Simulation summary

According to r²SCAN, LiErGe (P-62m) has a mean on-site interatomic force constant (IFC) for Li of 55 N/m, a mean on-site interatomic force constant (IFC) for Er of 105 N/m and a mean on-site interatomic force constant (IFC) for Ge of 103 N/m.
According to r²SCAN, trigonal barium zincate (#152) has a mean on-site interatomic force constant (IFC) for Ba of 103 N/m, a mean on-site interatomic force constant (IFC) for Zn of 183 N/m and a mean on-site interatomic force constant (IFC) for O of 137 N/m.
According to r²SCAN+U, monoclinic nickel tungstate has a mean on-site interatomic force constant (IFC) for Ni of 179 N/m, a mean on-site interatomic force constant (IFC) for W of 722 N/m and a mean on-site interatomic force constant (IFC) for O of 265 N/m.
According to r²SCAN, triclinic Ga3 N5 Sr3 (#2) has a mean on-site interatomic force constant (IFC) for Sr of 113 N/m, a mean on-site interatomic force constant (IFC) for Ga of 267 N/m and a mean on-site interatomic force constant (IFC) for N of 191 N/m.
At the r²SCAN level, tetragonal Ge1 Sc5 Te4 (#87) shows a mean on-site interatomic force constant (IFC) for Sc of 82 N/m, a mean on-site interatomic force constant (IFC) for Ge of 141 N/m and a mean on-site interatomic force constant (IFC) for Te of 104 N/m.
According to r²SCAN, tetragonal Al2 Pt5 Y1 (#139) has a mean on-site interatomic force constant (IFC) for Y of 160 N/m, a mean on-site interatomic force constant (IFC) for Pt of 143 N/m and a mean on-site interatomic force constant (IFC) for Al of 152 N/m.
According to r²SCAN+U, tetragonal Ba2 Cr1 Mo1 O6 (#139) has a mean on-site interatomic force constant (IFC) for Ba of 134 N/m, a mean on-site interatomic force constant (IFC) for Cr of 274 N/m, a mean on-site interatomic force constant (IFC) for Mo of 468 N/m and a mean on-site interatomic force constant (IFC) for O of 174 N/m.
According to r²SCAN+rVV10, orthorhombic Cd4 Se3 Te1 (#25) has a mean on-site interatomic force constant (IFC) for Cd of 85 N/m, a mean on-site interatomic force constant (IFC) for Te of 114 N/m and a mean on-site interatomic force constant (IFC) for Se of 114 N/m.
At the r²SCAN level, tetragonal Ag1 Ga1 S4 Zn2 (#121) shows a mean on-site interatomic force constant (IFC) for Ag of 57 N/m, a mean on-site interatomic force constant (IFC) for Zn of 101 N/m, a mean on-site interatomic force constant (IFC) for Ga of 187 N/m and a mean on-site interatomic force constant (IFC) for S of 154 N/m.
According to r²SCAN, tetragonal Br2 Cu2 O5 Te2 (#81) has a mean on-site interatomic force constant (IFC) for Cu of 186 N/m, a mean on-site interatomic force constant (IFC) for Te of 394 N/m, a mean on-site interatomic force constant (IFC) for Br of 59 N/m and a mean on-site interatomic force constant (IFC) for O of 208 N/m.
According to r²SCAN+rVV10, orthorhombic Ag1 Ba1 La1 Se1 Te2 (#63) has a mean on-site interatomic force constant (IFC) for Ag of 50 N/m, a mean on-site interatomic force constant (IFC) for Ba of 52 N/m, a mean on-site interatomic force constant (IFC) for La of 102 N/m, a mean on-site interatomic force constant (IFC) for Te of 77 N/m and a mean on-site interatomic force constant (IFC) for Se of 84 N/m.
According to r²SCAN, tetragonal Bi2 Br1 O4 Yb1 (#123) has a mean on-site interatomic force constant (IFC) for Yb of 186 N/m, a mean on-site interatomic force constant (IFC) for Bi of 216 N/m, a mean on-site interatomic force constant (IFC) for O of 157 N/m and a mean on-site interatomic force constant (IFC) for Br of 37 N/m.
According to r²SCAN, CsSb(PO4)2 (P-3) has a mean on-site interatomic force constant (IFC) for Cs of 28 N/m, a mean on-site interatomic force constant (IFC) for Sb of 633 N/m, a mean on-site interatomic force constant (IFC) for P of 1000 N/m and a mean on-site interatomic force constant (IFC) for O of 355 N/m.
According to r²SCAN, Gd3NCl6 (P-1) has a mean on-site interatomic force constant (IFC) for Gd of 160 N/m, a mean on-site interatomic force constant (IFC) for N of 200 N/m and a mean on-site interatomic force constant (IFC) for Cl of 65 N/m.
According to r²SCAN+rVV10, hexagonal Cs6 Ga1 K3 Sb4 (#194) has a mean on-site interatomic force constant (IFC) for Cs of 22 N/m, a mean on-site interatomic force constant (IFC) for K of 27 N/m, a mean on-site interatomic force constant (IFC) for Ga of 93 N/m and a mean on-site interatomic force constant (IFC) for Sb of 54 N/m.
According to r²SCAN, CaTi(SO4)3 (R3c) has a mean on-site interatomic force constant (IFC) for Ca of 148 N/m, a mean on-site interatomic force constant (IFC) for Ti of 361 N/m, a mean on-site interatomic force constant (IFC) for S of 1229 N/m and a mean on-site interatomic force constant (IFC) for O of 373 N/m.
According to r²SCAN, monoclinic Lu1 O8 Rb1 S2 (#13) has a mean on-site interatomic force constant (IFC) for Rb of 34 N/m, a mean on-site interatomic force constant (IFC) for Lu of 236 N/m, a mean on-site interatomic force constant (IFC) for S of 1254 N/m and a mean on-site interatomic force constant (IFC) for O of 369 N/m.
At the r²SCAN level, β-zinc oxalate shows a mean on-site interatomic force constant (IFC) for Zn of 145 N/m, a mean on-site interatomic force constant (IFC) for C of 890 N/m and a mean on-site interatomic force constant (IFC) for O of 439 N/m.
According to r²SCAN, Ti5Ge4 (Pnma) has a mean on-site interatomic force constant (IFC) for Ti of 164 N/m and a mean on-site interatomic force constant (IFC) for Ge of 173 N/m.
At the r²SCAN+rVV10 level, NiPSe3 (C2/m) shows a mean on-site interatomic force constant (IFC) for Ni of 88 N/m, a mean on-site interatomic force constant (IFC) for P of 292 N/m and a mean on-site interatomic force constant (IFC) for Se of 128 N/m.
According to r²SCAN+rVV10, rhombohedral Al1 In1 Sb2 (#160) has a mean on-site interatomic force constant (IFC) for In of 124 N/m, a mean on-site interatomic force constant (IFC) for Al of 119 N/m and a mean on-site interatomic force constant (IFC) for Sb of 139 N/m.
According to r²SCAN, MgRh2RuO6 (R3) has a mean on-site interatomic force constant (IFC) for Mg of 169 N/m, a mean on-site interatomic force constant (IFC) for Rh of 435 N/m, a mean on-site interatomic force constant (IFC) for Ru of 454 N/m and a mean on-site interatomic force constant (IFC) for O of 232 N/m.
At the r²SCAN level, orthorhombic As1 Te1 Ti1 (#71) shows a mean on-site interatomic force constant (IFC) for Ti of 163 N/m, a mean on-site interatomic force constant (IFC) for As of 126 N/m and a mean on-site interatomic force constant (IFC) for Te of 131 N/m.
At the r²SCAN level, tetragonal Ba8 O24 Sb4 Zr3 (#139) shows a mean on-site interatomic force constant (IFC) for Ba of 106 N/m, a mean on-site interatomic force constant (IFC) for Zr of 342 N/m, a mean on-site interatomic force constant (IFC) for Sb of 571 N/m and a mean on-site interatomic force constant (IFC) for O of 179 N/m.
At the r²SCAN+rVV10 level, rhombohedral Hg1 K4 Sb2 (#166) shows a mean on-site interatomic force constant (IFC) for K of 22 N/m, a mean on-site interatomic force constant (IFC) for Hg of 90 N/m and a mean on-site interatomic force constant (IFC) for Sb of 72 N/m.
At the r²SCAN level, titanite-type CaSi2O5 shows a mean on-site interatomic force constant (IFC) for Ca of 170 N/m, a mean on-site interatomic force constant (IFC) for Si of 595 N/m and a mean on-site interatomic force constant (IFC) for O of 334 N/m.
At the r²SCAN+U level, tetragonal Ba1 Mn2 O5 Sr1 (#123) shows a mean on-site interatomic force constant (IFC) for Ba of 121 N/m, a mean on-site interatomic force constant (IFC) for Sr of 146 N/m, a mean on-site interatomic force constant (IFC) for Mn of 282 N/m and a mean on-site interatomic force constant (IFC) for O of 154 N/m.
At the r²SCAN level, garnet-type Ca3Rh2Ge3O12 shows a mean on-site interatomic force constant (IFC) for Ca of 133 N/m, a mean on-site interatomic force constant (IFC) for Rh of 489 N/m, a mean on-site interatomic force constant (IFC) for Ge of 545 N/m and a mean on-site interatomic force constant (IFC) for O of 244 N/m.
At the r²SCAN+rVV10 level, rhombohedral Cu1 Ga1 Se1 Te1 (#160) shows a mean on-site interatomic force constant (IFC) for Cu of 93 N/m, a mean on-site interatomic force constant (IFC) for Ga of 100 N/m, a mean on-site interatomic force constant (IFC) for Te of 156 N/m and a mean on-site interatomic force constant (IFC) for Se of 95 N/m.
According to r²SCAN, rhombohedral Ga1 O24 P6 Sb3 (#146) has a mean on-site interatomic force constant (IFC) for Ga of 293 N/m, a mean on-site interatomic force constant (IFC) for Sb of 638 N/m, a mean on-site interatomic force constant (IFC) for P of 1025 N/m and a mean on-site interatomic force constant (IFC) for O of 376 N/m.
At the r²SCAN level, MgZr(PO4)2·4H2O (P-1) shows a mean on-site interatomic force constant (IFC) for Mg of 187 N/m, a mean on-site interatomic force constant (IFC) for Zr of 393 N/m, a mean on-site interatomic force constant (IFC) for H of 267 N/m, a mean on-site interatomic force constant (IFC) for P of 1013 N/m and a mean on-site interatomic force constant (IFC) for O of 423 N/m.
According to r²SCAN, CaNb2O6 (Pbcn) has a mean on-site interatomic force constant (IFC) for Ca of 123 N/m, a mean on-site interatomic force constant (IFC) for Nb of 548 N/m and a mean on-site interatomic force constant (IFC) for O of 227 N/m.